Calculated properties

Zn$_{2}$OSe (102) (I$\bar{4}$2d) (top layer Zn, then Zn$_{2}$O$_{2}$Se$_{2}$, from the bulk band edges) was studied in HSE, where its EA equals 4.49 eV.